Computed values

HSE06 run on O vacancy near the o-HfO₂(100)/a-Al₂O₃ interface, 1.0 Å into the amorphous Al2O3 from interface 2, at a site bonded to 2 Al + 1 Hf, Fermi level at the VBM of orthorhombic HfO2, against O2 molecules (remark: one site in one model; not checked against measurements) finished: defect formation energy in charge state +1 = 2.61 eV, defect formation energy in charge state 0 = 6.41 eV
r2SCAN+rVV10//rev-vdW-DF2 run on cyclic C(CH₂CH₃)CH₂CH₂CHCH adsorbed on Al-terminated Ni₂Al₃(101̄1) (remark: the same calculation in rev-vdW-DF2 missed its lab check) finished: formation energy relative to CH₄(g) and H₂(g) = 5.47 eV
HSE06 run on interstitial Si near the interface of HfO2/SiO2 on Si(001), 0.4 Å into the amorphous SiO2 from interface 2, the first interface of SiO2 with HfO2, bonded to 3 O + 1 Si at charge +2, bonded to 3 O + 1 Si at charge 0, Fermi level at the VBM of Si, against Si (remark: one site in one model; not converged with the cell's size; not checked against measurements) finished: defect formation energy in charge state 0 = 2.69 eV
r2SCAN+rVV10//rev-vdW-DF2 run on CHCCH adsorbed on the Ir (100) facet (remark: the same calculation in rev-vdW-DF2 missed its lab check) finished: formation energy relative to CH₄(g) and H₂(g) = 2.81 eV
r2SCAN+rVV10//rev-vdW-DF2 run on atomic O adsorbed on Rh(111) precovered with 3.0 CHC per nm², 1.01 nm² cell (remark: the same calculation in rev-vdW-DF2 missed its lab check on clean surfaces; the slab's lower magnetic state isn't used) finished: formation energy relative to H₂O(g) and H₂(g) = 0.35 eV, change in E_ads with respect to the pristine surface (positive = less strongly bound) = 0.18 eV
rev-vdW-DF2 run on Ru(CH3C(O)CHC(CH2)O)(acac)2 adsorbed on Al/Ru-terminated RuAl(110), acac: acetylacetonate (remark: this method missed its lab check) finished: reaction energy to form it from solid ruthenium and gaseous CH₄, H₂O and H₂ = 13.22 eV
r2SCAN run on RuSi in #221, neutral Si vacancy (remark: not checked against measurements) finished: formation energy relative to bulk Si = 0.27 eV
HISS run on an O vacancy near the interface of amorphous ZrO2 on amorphous SiO2, 1.3 Å into the amorphous ZrO2 from interface 2, at a site bonded to 3 Zr, Fermi level at the VBM of amorphous ZrO2, against O2 molecules (remark: one site in one model; the defect moves or rebonds away from this site; a nearby site is lower; a lower state of another sort isn't counted; a lower structure may be missing; not checked against measurements) finished: defect formation energy in charge state +2 = -4.69 eV
HISS run on a Si vacancy near the interface of Si2N2O on Si(001), 5.2 Å into the Si from interface 1, at a site bonded to 4 Si, Fermi level at the VBM of Si, against Si (remark: one site in one model; not checked against measurements) finished: defect formation energy in charge state +2 = 3.79 eV, defect formation energy in charge state 0 = 3.79 eV
HISS run on interstitial O near the interface of HfO2 on Si(001), 0.7 Å into the Si from interface 1, the upper (001) face of Si against HfO2, bonded to 2 Hf + 1 Si at charge 0, bonded to 3 Hf at charge -2, Fermi level at the VBM of Si, against O2 molecules (remark: one site in one model; includes a wider rearrangement of the stack; not converged with the cell's size; its depth differs with its charge; not checked against measurements) finished: defect formation energy in charge state -2 = -0.60 eV
HSE06 run on interstitial O near the a-HfO₂/a-InGa₃Zn₂O₈ interface, 2.5 Å into the amorphous HfO2 from interface 1, bonded to 2 Hf + 1 O at charge +2, bonded to 3 Hf + 1 Zn at charge -2, Fermi level at the VBM of amorphous InGa3Zn2O8, against O2 molecules (remark: one site in one model; the defect moves or rebonds away from this site; not checked against measurements) finished: defect formation energy in charge state +1 = -0.14 eV, defect formation energy in charge state 0 = 0.96 eV, defect formation energy in charge state -1 = 3.79 eV
rev-vdW-DF2 run on H atom adsorbed on Mo(321) at a B precoverage of 16.2 nm⁻², lateral cell area: 1.11 nm² (remark: this method missed its lab check on clean surfaces; the search may have missed a lower arrangement of the layer) finished: formation energy relative to H₂(g) = -0.64 eV, change in E_ads with respect to the pristine surface (positive = less strongly bound) = 0.13 eV
HSE06 run on Ga vacancy near the Si₃N₄/Al₀.₂₅Ga₀.₇₅N interface, polar faces, 0.7 Å into the Al0.25Ga0.75N from interface 1, the metal face, (0001), of Al0.25Ga0.75N against Si3N4, at a site bonded to 4 N, Fermi level at the VBM of Al0.25Ga0.75N, against α-Ga (remark: one site in one model; includes a wider rearrangement of the stack; not converged with the cell's size; a hybrid's energy for a metal is a doubtful reference; not checked against measurements) finished: defect formation energy in charge state +4 = 3.03 eV, defect formation energy in charge state +3 = 3.11 eV
DD-PBE0 run on O-site F dopant in amorphous InGaZnO (In/Ga/Zn = 1/3/2), mean over sites, Fermi level at the conduction band minimum, against ½F₂ and ½O₂ (remark: a learned potential made the glass; not checked against measurements) finished: formation energy in charge state +1 = 0.19 eV
HSE06 run on Ga on Si's site near the interface of Si3N4 on the polar faces of GaN, 4.0 Å into the amorphous Si3N4 from interface 1, the Ga face, (0001), of GaN against Si3N4, at a site bonded to 4 N, Fermi level at the VBM of GaN, against α-Ga and Si (remark: one site in one model; its rebonding leaves an atom further out short of a bond; a hybrid's energy for a metal is a doubtful reference; not checked against measurements) finished: defect formation energy in charge state +1 = 2.89 eV
HSE06 run on interstitial H near the interface of Al2O3 on cation-terminated In0.5Ga0.5As(001), 4.3 Å into the In0.5Ga0.5As from interface 1, the upper cation-terminated (001) face of In0.5Ga0.5As against Al2O3, bonded to 1 As at charge +1, bonded to 1 Ga at charge -1, Fermi level at the VBM of In0.5Ga0.5As, against H2 molecules (remark: one site in one model; not checked against measurements) finished: defect formation energy in charge state 0 = 1.73 eV, defect formation energy in charge state -1 = 2.09 eV
r2SCAN run on oxygen interstitial defect in amorphous In-Ga-Zn oxide of metal composition In:Ga:Zn = 1:1:2, site in which it sits as a peroxide ion with charge 0, one O having Ga neighbours at 1.97, 2.05 Å and the other Ga at 1.92 Å plus Zn at 1.95 Å, Fermi level at E_CBM, μ_O = ½E_tot(O₂) (remark: a learned potential made the glass; not checked against measurements, and a related check on crystals missed; one site in one model; includes a lasting rearrangement of the glass) finished: formation energy in charge state -2 = -0.93 eV
HSE06 run on extra carbon atom in an interstitial position near the SiO₂/SiC(112̄0) boundary (4H polytype), 1.3 Å into the amorphous SiO2 from interface 2, bonded to 1 C + 1 H + 1 O + 1 Si at charge +2, bonded to 1 O + 2 Si at charge -2, Fermi level at the VBM of 4H-SiC, against graphite (remark: one site in one model; the defect moves or rebonds away from this site; not checked against measurements) finished: defect formation energy in charge state +2 = 1.45 eV, defect formation energy in charge state +1 = 2.71 eV, defect formation energy in charge state 0 = 2.99 eV
r2SCAN+rVV10//rev-vdW-DF2 run on CH₂CCH on the (101) face of Al/Cu-terminated θ-CuAl₂ (remark: the same calculation in rev-vdW-DF2 missed its lab check) finished: formation energy relative to CH₄(g) and H₂(g) = 3.82 eV
optB88-vdW//rev-vdW-DF2 run on SiH2CH3 adsorbed on Ni/Si-terminated NiSi(111) precovered with 1.9 dmap per nm², 1.54 nm² cell, dmap: 1-dimethylamino-2-propoxide (remark: the same calculation in rev-vdW-DF2 missed its lab check on clean surfaces; the layer has a lower arrangement that the search missed) finished: formation energy relative to CH₄(g), SiH₄(g) and H₂(g) = -0.78 eV
r2SCAN run on N-vacancy defect near the interface between Al₂SiO₅ and GaN(0001), 6.1 Å into the GaN from interface 2, the N face, (000-1), of GaN against Al2SiO5, at a site bonded to 4 Ga, Fermi level at the VBM of GaN, against N2 molecules (remark: one site in one model; not checked against measurements) finished: defect formation energy in charge state +2 = 1.34 eV, defect formation energy in charge state +1 = 1.56 eV, defect formation energy in charge state 0 = 4.24 eV, defect formation energy in charge state -1 = 6.87 eV
HISS run on Al vacancy near the pseudomorphic Al₀.₂₅Ga₀.₇₅N/GaN(0001) interface, 6.1 Å into the Al0.25Ga0.75N from interface 2, the N face, (000-1), of GaN against Al0.25Ga0.75N, at a site bonded to 4 N, Fermi level at the VBM of GaN, against fcc Al (remark: one site in one model; not converged with the cell's size; a hybrid's energy for a metal is a doubtful reference; not checked against measurements) finished: defect formation energy in charge state -3 = 16.39 eV
rev-vdW-DF2 run on CH₂CHCH adsorbed on the mixed aluminum/rhodium-terminated (110) face of RhAl already covered with 3.0 iodine atoms per square nanometer, lateral cell area: 1.01 nm² (remark: this method missed its lab check on clean surfaces) finished: formation energy relative to CH₄(g) and H₂(g) = 3.08 eV, change in E_ads with respect to the pristine surface (positive = less strongly bound) = -0.13 eV
r2SCAN run on interstitial H near the interfaces of the ZrO₂/SiO₂ stack on Si(001), 1.3 Å into the amorphous SiO2 from interface 1, the upper (001) face of Si against SiO2, bonded to 1 O at charge +1, bonded to 1 Si at charge -1, Fermi level at the VBM of Si, against H2 molecules (remark: one site in one model; its rebonding leaves an atom further out short of a bond; not checked against measurements) finished: defect formation energy in charge state 0 = 1.05 eV
r2SCAN+rVV10//rev-vdW-DF2 run on Zr(CH3O) adsorbed on Al-terminated D023-ZrAl3(110) (remark: the same calculation in rev-vdW-DF2 missed its lab check) finished: reaction energy to form it from solid zirconium and gaseous CH₄, H₂O and H₂ = -0.63 eV
HISS run on one extra H2O molecule (intact or dissociated into two OH groups) in amorphous In-Ga-Zn-O (In:Ga:Zn = 1:2:1), at a site beside a void where it rests at charge 0 as two hydroxyls, with O bonded to Ga at 1.96 Å, Ga at 1.98 Å, and O bonded to In at 2.22 Å, In at 2.27 Å, In at 2.28 Å, Fermi level at the conduction band minimum, against water vapour (remark: a learned potential made the glass; not checked against measurements, and a related check on crystals missed; without dispersion; one site in one model) finished: formation energy in charge state 0 = -1.66 eV
r2SCAN run on O atom in an interstitial position near the boundary between monoclinic HfO₂(001) and amorphous SiO₂, 0.1 Å into the amorphous SiO2 from interface 2, bonded to 2 Si at charge 0, bonded to 2 Si at charge -2, Fermi level at the VBM of monoclinic HfO2, against O2 molecules (remark: one site in one model; includes a wider rearrangement of the stack; the defect moves or rebonds away from this site; its depth differs with its charge; not checked against measurements) finished: defect formation energy in charge state -2 = 2.30 eV
r2SCAN run on nitrogen incorporated in place of oxygen in an amorphous Ga-Zn-O network (Ga-to-Zn ratio of 1 to 1), O site originally coordinated by two Ga (1.86, 1.87 Å) and one Zn (1.93 Å), Fermi level at the CBM, referenced to ½N₂ and ½O₂ (remark: a learned potential made the glass; not checked against measurements, and a related check on crystals missed; a single hole may be bound too weakly; one site in one model) finished: formation energy in charge state 0 = 4.48 eV
r2SCAN run on H interstitial near the HfO₂–Ge(001) interface, 0.1 Å into the Ge from interface 2, the lower (001) face of Ge against HfO2, bonded to 1 O at charge +1, bonded to 1 O at charge -1, Fermi level at the VBM of Ge, against H2 molecules (remark: one site in one model; includes a wider rearrangement of the stack; its depth differs with its charge; not checked against measurements) finished: defect formation energy in charge state +1 = -1.79 eV
r2SCAN+rVV10//rev-vdW-DF2 run on AlH(CH₃) adsorbed on the mixed aluminum/scandium-terminated (111) face of Al₃Sc already covered with 5.2 iodine atoms per square nanometer, lateral cell area: 1.16 nm² (remark: the same calculation in rev-vdW-DF2 missed its lab check on clean surfaces) finished: ΔEf vs. Al(s) and CH₄(g) = 0.00 eV
HSE06 run on extra oxygen atom in an interstitial position near the Al₂O₃/SiC(0001) boundary (4H polytype), 0.5 Å into the amorphous Al2O3 from interface 2, the C face, (000-1), of 4H-SiC against Al2O3, bonded to 3 Al at charge 0, bonded to 4 Al at charge -2, Fermi level at the VBM of 4H-SiC, against O2 molecules (remark: one site in one model; includes a wider rearrangement of the stack; the defect moves or rebonds away from this site; not converged with the cell's size; not checked against measurements) finished: defect formation energy in charge state 0 = -2.22 eV
HISS run on interstitial H near the interface of SiO2 on the polar faces of GaN, 1.8 Å into the amorphous SiO2 from interface 1, the Ga face, (0001), of GaN against SiO2, bonded to 1 O at charge +1, bonded to 1 Si at charge -1, Fermi level at the VBM of GaN, against H2 molecules (remark: one site in one model; includes a wider rearrangement of the stack; not checked against measurements) finished: defect formation energy in charge state -1 = 3.61 eV